Calculated properties

Task: estimate the GW (G₀W₀@r2SCAN) result for Cd7Te6I2 (P-4m2) (start: r²SCAN).
Answer: calculated band-gap energy 2.09 eV

Q: What does r2SCAN+rVV10 give for ZrRuTe (F-43m)?
A: The calculated band-gap energy is 1.44 eV.

Task: estimate the r2SCAN meta-GGA result for Rb₂Ti₃O₇ (C2/m).
Answer: calculated band-gap energy 3.27 eV

Q: What does HSE06 hybrid DFT give for ThTiBr8 (Cm)?
A: The calculated band-gap energy is 3.07 eV.

Task: estimate the HSE06 hybrid DFT result for Tl₂Cu₂HfTe₄ (C2/m).
Answer: calculated band-gap energy 0.38 eV

Q: What does r2SCAN meta-GGA give for Li₂RhAl (Fm3̄m)?
A: The calculated band-gap energy is 0.00 eV.

Task: estimate the r2SCAN meta-GGA result for YThSb2 (R-3m).
Answer: calculated band-gap energy 0.00 eV

Task: estimate the HSE06 hybrid DFT result for rock-salt lithium hydride.
Answer: calculated band-gap energy 3.96 eV

Q: What does HSE06 hybrid DFT give for HfSbI (Pmmn)?
A: The calculated band-gap energy is 0.00 eV.

Task: estimate the an optimally tuned hybrid with spin-orbit coupling result for thallous triiodide (C2/m).
Answer: calculated band-gap energy 1.64 eV

Task: estimate the HSE06 hybrid DFT result for NaZn₂ScO₄ (P3̄m1).
Answer: calculated band-gap energy 3.73 eV

Q: What does HSE06 hybrid DFT give for BiPaO4 (Pnna)?
A: The calculated band-gap energy is 4.86 eV.

Task: estimate the r2SCAN+rVV10 result for ThSnSb (P4/nmm).
Answer: calculated band-gap energy 0.00 eV

Task: estimate the HSE06 hybrid DFT result for MoO₃·H₂O (P2₁/c).
Answer: calculated band-gap energy 3.01 eV

Task: estimate the HSE06 hybrid DFT result for perovskite strontium tantalum oxynitride.
Answer: calculated band-gap energy 2.03 eV
As measured, it has a band gap of 2.1 eV.

Task: estimate the r2SCAN+rVV10 result for ZnIBr₂Cl (C2/c).
Answer: calculated band-gap energy 1.73 eV

Task: estimate the r2SCAN+rVV10 result for SrAu₂SiSe₄ (I222).
Answer: calculated band-gap energy 0.92 eV

Q: What does HSE06 hybrid DFT give for (H₃O)GeCl₃ (R3)?
A: The calculated band-gap energy is 4.24 eV.

Q: What does r2SCAN+rVV10 give for InF₃·3H₂O (Pc)?
A: The calculated band-gap energy is 5.43 eV.

Task: estimate the r2SCAN+rVV10 result for Bi₂SeBr (R3̄m).
Answer: calculated band-gap energy 0.00 eV

Task: estimate the HSE06 hybrid DFT result for perovskite sodium metaantimonate.
Answer: calculated band-gap energy 3.03 eV
When NaSbO3 (ilmenite, R-3) is measured, the band gap is 3.6 eV.

Task: estimate the r2SCAN meta-GGA result for SrCu₄P₂ (R3̄m).
Answer: calculated band-gap energy 0.00 eV

Q: What does HSE06 hybrid DFT give for NaAlSi3O8 (P-1)?
A: The calculated band-gap energy is 6.81 eV.

Task: estimate the HSE06 hybrid DFT result for LuAgS₂ (I4₁md).
Answer: calculated band-gap energy 1.91 eV